Simulation summary

When the Cu(100)/La₂Sn₂O₇(100) contact is calculated with r2SCAN+rVV10 with HSE06 band edges (remark: this method failed a lab check: a barrier's change between two metals on one substrate), the electron barrier is 2.57 eV and the hole barrier is 1.88 eV.
When Pm-3m TiIr3(110) on Fm-3m CdF2(110) is calculated with r2SCAN+rVV10, the shortest distance across is 1.87 Å and the interface dipole is -0.928 eV.
When an Au(100)/CsAu(110) junction, coincidence cell 2 is calculated with r2SCAN+rVV10 (remark: this method failed a lab check: work of separation), the work of separation is 1.22 J/m².
We ran r2SCAN+rVV10 with HSE06 band edges on the Al(111)/Ca₃BiN(110) contact, coincidence cell 2 (remark: this method failed a lab check: a barrier's change between two metals on one substrate) and found that its electron barrier is 1.06 eV.
We ran r2SCAN+rVV10 with HSE06 band edges on Cs₂PtC₂(101̄0) on top of CuInS₂(103) and found that its valence offset (film less substrate) is 0.685 eV and its conduction offset (film less substrate) is 1.01 eV.
We ran r2SCAN+rVV10 with HSE06 band edges on AlN(112̄0) on top of CaCO₃(101̄4) and found that its valence offset (film less substrate) is 1.08 eV and its conduction offset (film less substrate) is -0.409 eV.
We ran r2SCAN+rVV10 on a Pb(111)/CaCl₂(010) junction, coincidence cell 3 (remark: this method failed a lab check: work of separation) and found that its work of separation is 0.213 J/m².
When Fm-3m Ag(110) on R-3m CaGa2As2(11-20) is calculated with r2SCAN+rVV10, the shortest distance across is 2.54 Å and the interface dipole is 0.541 eV.
When a SrCl₂(111)/BaAgSb(0001) junction is calculated with r2SCAN+rVV10, the work of separation is 0.381 J/m², the shortest distance across is 3.17 Å and the interface dipole is 1.47 eV.
We ran a dielectric-dependent hybrid+SOC on the interface of PbZrO₃ with BiScO₃, pseudomorphic on BiScO₃(001) (remark: this method failed a lab check: barrier for electrons) and found that its electron barrier from the first layer into the second is 0.117 eV.
We ran r2SCAN+rVV10 on P63/mmc RhTe(10-10) on P63/mmc Al5C3N(0001) (remark: this method failed a lab check: work of separation) and found that its work of separation is 0.421 J/m².
When the InSe/W₀.₅Mo₀.₅S₂ vdW heterojunction is calculated with HSE06 with r2SCAN's spin-orbit shift, the calculated lower sheet's gap is 2.05 eV and the calculated upper sheet's gap is 2.39 eV.